Calculated properties

HSE06 predicts that NiCrF5 (C2/c, no. 15) has a density of 3.910 g/cm³, a mean distance to the nearest neighbour of 1.903 Å, a lattice constant a of 8.431 Å, a lattice constant b of 6.288 Å, a lattice constant c of 7.330 Å and a β of the conventional cell of 115.9 °.
rVV10 gives C16H12O2Se9 (P-1, no. 2) a bulk modulus of 13 GPa.
HSE06 predicts that Mg3Hg3Se4Te2 (P3m1, no. 156) has an energy of formation of -0.77 eV per atom.
PBEsol gives Hf2ZrTiO8 (P-42m, no. 111) (+1% equibiaxial strain in (001), other strain components zero) (remark: doubtful) a hole mass (harmonic mean over directions) of 2.355 m_e.
HSE06+D3 predicts that C7H5P (Pc, no. 7) (uniaxially strained by -0.5% along [010]) (remark: doubtful: the cell may not be fully relaxed) has a mean transverse strain of 0.349 %.
ωB97X gives CdHgS2 (R3m, no. 160) (-0.75% isotropic strain within the (10-10) plane) a theoretical smallest direct gap of 5.438 eV.
GW (G₀W₀@HSE06) predicts that CTe2 (Pbcn, no. 60) has a theoretical smallest direct gap of 2.491 eV.
SevenNet-l3i5 (machine-learned potential) gives Ru6CoNi (Pm-3, no. 200) (remark: without LO-TO splitting) a top optical phonon of 300 cm⁻¹.
OFR2 predicts that TaMo3Se6Te2 (P-6m2, no. 187) has a theoretical band gap of 0.00 eV.
r2SCAN gives CuCrO4 (Cmcm, no. 63) a mean distance to the nearest neighbour of 1.710 Å, a shortest distance from O to its first shell of neighbours of 1.642 Å and a longest distance from O to its first shell of neighbours of 1.698 Å.
HSE06 predicts that SrZrSbAsO8 (Cm, no. 8) has a theoretical smallest direct gap of 4.765 eV.
PET-OMat-S (machine-learned potential) gives CoPt5 (C2/m, no. 12) an energy of formation of -0.05 eV per atom.